First-principles data

When cobalt gallium germanide (Co₄Ga₃Ge) (Im3̄m) is calculated with r2SCAN meta-GGA, the shear modulus is 85 GPa and the Young's modulus is 221 GPa.